Simulation summary

Q: What does DFT-HSE06 give for interstitial W in Zn4SeS3 in P-43m (an ordered alloy, with the pure elements as reservoirs) (remark: a lower state may be missing; a hybrid suits this metal reservoir poorly; not checked against measurements)?
A: The defect formation energy at the valence band maximum (q = -1) is 9.54 eV.

Q: What does PBEsol on r²SCAN geometries give for an additional manganese atom in the amorphous HfSiO4 matrix (EF − E_VBM = Eg/2) (remark: not checked against measurements; a learned potential made the glass)?
A: The most stable charge state is 2 e.

Task: estimate the harmonic transition-state theory on r²SCAN+rVV10//rev-vdW-DF2 result for the reaction Mo(cyclo[CCHCHCHCH])(Cp)* → Mo(Cp)* + cyclo[CCHCHCHCH]* on Mo(111) (remark: the same calculation in rev-vdW-DF2 missed its lab check on barriers; an adsorbate's ring lies on the surface, and has nearly left its metal; the barrier may be far too high, as the path may not begin at the reactant's lowest pose).
Answer: log₁₀ of the forward rate constant kf (s⁻¹) at 200 °C 3.4, log₁₀ of the forward rate constant kf (s⁻¹) at 300 °C 5.0 and log₁₀ of the forward rate constant kf (s⁻¹) at 400 °C 6.2

Task: estimate the DFT-r2SCAN result for an O atom (bonded to 1 In, 1 Ga and 1 Zn; 3.14 Å from the defect) at an O vacancy (charge 0; the missing O was bonded to 2 In and 1 Ga; nearest metals Ga at 1.5 Å, In at 1.7 Å, In at 2.2 Å, Ga at 3.3 Å and Ga at 3.5 Å) in amorphous In-Ga-Zn-O (In:Ga:Zn = 1:1:2) (remark: such values missed their lab check; a learned potential made the glass).
Answer: ¹⁷O C_Q 5.17 MHz and asymmetry ηQ of the quadrupole coupling tensor 0.35

Q: What does HISS give for a H interstitial (H_i) in alpha-quartz GeO2 (M_tot = 1 μ_B at q = 0, M_tot = 0 μ_B at q = -1) (remark: one charge is never the lowest (negative U))?
A: The ΔQ (0/-1) is 9.66 amu^½ Å and the maximum atomic displacement between charge states 0 and -1 is 0.90 Å.

Task: estimate the r²SCAN+rVV10//rev-vdW-DF2 result for the reaction H2* + Cl* → HCl* + H* on Si-terminated IrSi(011) (axes b < a < c) precovered with 8.9 Cl per nm² (surface cell area 1.57 nm²) (remark: not checked against measurements).
Answer: energy change of the surface reaction, each species adsorbed on its own -0.36 eV

Q: What does LAK on r²SCAN geometries give for a Ga atom (neighbours O at 1.87, 1.87 and 1.99 Å; nearest metal Ga at 2.82 Å; 1.98 Å from the defect) with the most spin in its sphere at an O vacancy holding one H (charge 0; as H on metal; the missing O was bonded to 2 In and 2 Ga; nearest metals Ga at 2.0 Å, Ga at 2.0 Å, In at 2.5 Å, In at 2.5 Å and In at 3.5 Å) in amorphous In-Ga-Zn oxide (In:Ga:Zn = 2:3:1) (remark: not checked against measurements; a learned potential made the glass; the isotropic part lacks core polarization; this form is never the stable one in HSE06)?
A: The isotropic component of the ⁶⁹Ga hyperfine coupling tensor is 3380 MHz, the smallest-magnitude principal value of the ⁶⁹Ga hyperfine tensor is 3296 MHz, the ⁶⁹Ga hyperfine coupling Ayy (intermediate-magnitude principal value) is 3298 MHz and the ⁶⁹Ga hyperfine coupling Azz (largest-magnitude principal value) is 3546 MHz.

Q: What does DD-RSH-CAM give for interstitial W in Zn2SnO4 in P4122 (remark: the guest may have taken a host atom's site; this charge state isn't settled)?
A: The dNN(W–O) at q = +6 is 1.80 Å, the dNN(W–O) at q = +5 is 1.87 Å and the dNN(W–O) at q = +4 is 1.95 Å.